DFT results

| Formula | Case | Method | Remark | ⁶⁷Zn NQCC (C_Q) [MHz] | Asymmetry ηQ of the quadrupole coupling tensor |
|---|---|---|---|---|---|
| amorphous InGaZnO4 generated with a cooling rate of 270 K/ps | Zn atom (bonded to 4 O; to 3 O without the defect; 3.89 Å from the defect) at interstitial H (charge -1; as H on metal; nearest metals Ga at 1.6 Å, Ga at 2.0 Å, In at 2.6 Å, Zn at 3.5 Å and Zn at 3.5 Å) | DFT (r2SCAN) | such values missed their lab check; a learned potential made the glass; usually not the lowest form at this charge; the sign means little, as η is near 1 | 29.5 | 0.92 |